1. BaIn2Te4 in Cccm: r2SCAN+rVV10 modulus of the indium nuclear quadrupole coupling e²Qq/h 53.4 MHz, In NQR frequency ν_NQR (highest line) 8.66 MHz